[HSE06 hybrid DFT] InGaZnO4 (indium gallium zinc oxide) in P2/m, #10, point defect N_O, cation-ordered structure, O site coordinated by 3 In + 1 Zn (mean distance 2.12 Å), total magnetic moment 0 μB for q = +5 and 1 μB for q = +4 (remark: it has rearranged away from the named sites; an unsure charge correction; such barriers missed their lab check, and real ones can be far lower): activation barrier for capture of an electron at charge +5, Marcus model = 0.28 eV, ΔEb for hole capture, q = +4 (classical, from potential energy curves along the configuration coordinate) = 0.29 eV, Marcus hole-capture barrier, q = +4 = 0.28 eV
[HISS] beta-gallia in C2/m, #12, point defect Te_O, O site with Ga coordination number 3 and average bond distance 1.91 Å, supercell moment 0 μB for charge +2, 1 μB for charge +1 (remark: a lower electronic state was found; one charge is never the lowest (negative U); one vibration describes it poorly; such barriers missed their lab check, and real ones can be far lower): activation barrier for capture of an electron at charge +2, Marcus model = 0.01 eV